DFT results

Ge2SiN4 [P2_1/m, no. 11] by DD-r²SCANH with spin-orbit coupling -> minimum direct energy gap less the fundamental gap with the dielectric-dependent hybrid DD-r²SCANH 0.06 eV
DyAuS2 [R-3m, no. 166] by DD-r²SCANH (remark: 4f levels left out) -> minimum direct energy gap less the fundamental gap with the dielectric-dependent hybrid DD-r²SCANH 0.76 eV
Cs2PdI4 [P4/mmm] by DD-r²SCANH with spin-orbit coupling -> minimum direct energy gap less the fundamental gap with the dielectric-dependent hybrid DD-r²SCANH 0.34 eV
LiSrAlN2 [P2_1/c, no. 14] by DD-r²SCANH with spin-orbit coupling -> minimum direct energy gap less the fundamental gap with the dielectric-dependent hybrid DD-r²SCANH 0.07 eV
SrAs2O6 [P-31m] by DD-r²SCANH with spin-orbit coupling -> minimum direct energy gap less the fundamental gap with the dielectric-dependent hybrid DD-r²SCANH 0.25 eV
MgZnAl2GeTe3 [Pc, no. 7] by DD-r²SCANH with spin-orbit coupling -> minimum direct energy gap less the fundamental gap with the dielectric-dependent hybrid DD-r²SCANH 0.01 eV
AlZr3Ti5WO20 [P-1, no. 2] by DD-r²SCANH with spin-orbit coupling -> minimum direct energy gap less the fundamental gap with the dielectric-dependent hybrid DD-r²SCANH 0.15 eV
Cs3SbSe4 [Pnma, no. 62] by DD-r²SCANH with spin-orbit coupling -> minimum direct energy gap less the fundamental gap with the dielectric-dependent hybrid DD-r²SCANH 0.00 eV
Cs2HgCl4 [Pnma, no. 62] by DD-r²SCANH with spin-orbit coupling -> minimum direct energy gap less the fundamental gap with the dielectric-dependent hybrid DD-r²SCANH 0.00 eV
Ca2CdS3 [P-3m1, no. 164] by DD-r²SCANH with spin-orbit coupling -> minimum direct energy gap less the fundamental gap with the dielectric-dependent hybrid DD-r²SCANH 0.29 eV
chalcopyrite AgAlTe2 by DD-r²SCANH with spin-orbit coupling -> minimum direct energy gap less the fundamental gap with the dielectric-dependent hybrid DD-r²SCANH 0.00 eV
AgCuBeSiTe4 [I-4, no. 82] by DD-r²SCANH with spin-orbit coupling -> minimum direct energy gap less the fundamental gap with the dielectric-dependent hybrid DD-r²SCANH 0.25 eV
Ba2Al3O6 [I-43m, no. 217] by DD-r²SCANH with spin-orbit coupling -> minimum direct energy gap less the fundamental gap with the dielectric-dependent hybrid DD-r²SCANH 0.00 eV
Lu2O2(O2) [C2/m] by DD-r²SCANH with spin-orbit coupling -> minimum direct energy gap less the fundamental gap with the dielectric-dependent hybrid DD-r²SCANH 0.06 eV
spinel CdIn2Se4 [Fd-3m] by DD-r²SCANH with spin-orbit coupling -> minimum direct energy gap less the fundamental gap with the dielectric-dependent hybrid DD-r²SCANH 0.08 eV
Na2HfMoO6 [P2_1/c, no. 14] by DD-r²SCANH with spin-orbit coupling -> minimum direct energy gap less the fundamental gap with the dielectric-dependent hybrid DD-r²SCANH 0.02 eV